Simulation summary

MgTlAs [P4/nmm], (001) surface by r2SCAN => E_vac − E_VBM 3.23 eV
germanium disulfide(001) surface [P42/nmc, tetragonal] by r²SCAN+rVV10 => E_vac − E_VBM 6.28 eV
Nd8O9Se3(401) surface [P21/m, monoclinic] by r2SCAN (remark: 4f levels left out) => E_vac − E_VBM 4.77 eV
BiCuO2PbTe(001) surface [P4/nmm, tetragonal] by r²SCAN+rVV10 => E_vac − E_VBM 2.44 eV